Simulation summary

crystal  symmetry  functional  longitudinal speed of sound in a polycrystal [km/s]  transverse speed of sound in a polycrystal [km/s]  elastic Debye temperature [K]
Pt6Zn2PbSb3  Pm  PBEsol  3.659  1.703  213.3
Cu6Co3Ti2Zr  Fmmm, #69  PBEsol  5.617  2.753  399.2
AlRhCoTi  I-4m2, #119  r2SCAN  6.607  3.669  513.4
Ta6MoW4Co  Imm2  PBEsol  4.824  2.490  328.8
GaInB2As3Sb  P1, #1  MACE-MPA-0 (machine-learned potential)  4.132  2.075  252.8
Ni2Co2Ru  C2/m, #12  PBEsol  6.316  3.437  512.9
Zn2SiGeP3Sb  P1, #1  PBEsol  5.580  3.208  384.3
Rh3Li2NaS6  R-3, #148  PBEsol  5.201  2.859  374.9
AuPtNb10  P-1, #2  PBEsol  5.118  2.359  306.0
TlAuTi  F-43m, #216  r2SCAN  3.676  1.727  208.5
ordered In0.4Al0.6P  C2, #5  r2SCAN  6.377  3.578  420.4
CoCuAl2  Fm-3m  SevenNet-0 (machine-learned potential)  5.471  1.938  284.7
W3CrV8  C2/m, #12  PBEsol  5.611  2.598  365.8
VZrHf5Sb2  Amm2, #38  r2SCAN  4.096  2.172  261.0
magnesium telluride  Fm-3m, #225  vdW-DF-cx  4.443  2.667  294.2
MgZrPtPd  F-43m  EAM (force field)  4.754  1.978  253.1
GaAlNi12Ti2  I4/mmm, #139  PBEsol  6.380  3.406  508.1
Ga3AlLa3  Imm2, #44  PBEsol  3.801  1.999  226.2
cubic antiperovskite Na3SeH  -  HSE06  4.670  2.875  358.0
Zn3Cd2MgS6  P31m, #157  PBEsol  4.896  2.388  287.1
V2Zn2MgO8  C2/m, #12  PBEsol  6.668  3.468  519.9
Y2Ru4BCP2  C2/m  PBEsol  6.399  3.263  446.5
In3GaAl3N7  Cm  PET-OMAD-S (machine-learned potential)  6.891  3.719  531.4
PtLaSiGe  Amm2, #38  PBEsol  4.614  2.484  304.6